{"formula": "monoclinic F₅W", "sg": "C2/c, monoclinic", "xc": "rVV10", "average volume per atom [A^3/atom]": 13.9}
{"formula": "orthorhombic CSi₃Sn₂", "sg": "Imm2, orthorhombic", "xc": "HSE06 hybrid DFT", "density of states within about 0.4 eV of the Fermi energy [states/eV per atom]": 0.141}
{"formula": "orthorhombic ordered Sn₀.₇₅Si₀.₂₅O₂", "sg": "Cmmm, orthorhombic", "xc": "DFT-LDA", "calculated E_gap [eV]": 1.50}
{"formula": "tetragonal AtCaF", "sg": "P4/nmm, tetragonal", "xc": "HSE06+D3", "calculated E_gap [eV]": 3.95}
{"formula": "rhombohedral AsF₆Tl", "sg": "R3̄, rhombohedral", "case": "(112̄0) biaxial strain, ε = -3%", "xc": "r2SCANh", "calculated lowest direct bandgap [eV]": 6.138}
{"formula": "orthorhombic Al₅CuTi₂", "sg": "Cmmm, orthorhombic", "xc": "DFT (PBEsol)", "enthalpy of formation [eV atom⁻¹]": -0.44}
{"formula": "CuZnAlSe3", "sg": "Cm", "xc": "DFT-LDA", "calculated lowest direct bandgap [eV]": 0.644}
{"formula": "trigonal Ca₂O₃Sr", "sg": "P3̄m1, trigonal", "xc": "PET-OMat-S (machine-learned potential)", "C44 [GPa]": 66.81, "Voigt-Reuss-Hill Poisson ratio ν_VRH": 0.222, "speed of sound (longitudinal, polycrystalline) [km s⁻¹]": 6.838, "polycrystalline transverse sound velocity [km s⁻¹]": 4.085, "θD from the mean sound velocity [K]": 542.4}
{"formula": "Sr2Lu2Cu2Se3S3", "sg": "Cm", "case": "+1.5% uniaxial strain along [010]", "xc": "HSE06 hybrid DFT", "calculated E_gap [eV]": 2.13}
{"formula": "cubic AsBa₂LaO₆", "sg": "Fm3̄m, cubic", "xc": "SOGGA", "polycrystalline shear modulus in the Voigt-Reuss-Hill approximation [GPa]": 62.94, "Young's modulus (Voigt–Reuss–Hill average) [GPa]": 164.5, "C11 [GPa]": 271.0, "C12 [GPa]": 77.35, "C44 [GPa]": 46.85}
{"formula": "tetragonal As₃Cd₂CsMg₂", "sg": "P4mm, tetragonal", "xc": "PET-OMat-S (machine-learned potential)", "average volume per atom [A^3/atom]": 28.3}
{"formula": "orthorhombic BaCu₃O₅Sr", "sg": "Amm2, orthorhombic", "xc": "r2SCAN meta-GGA", "min. optical phonon freq. at Γ (imag. as negative) [cm^-1]": 50.94}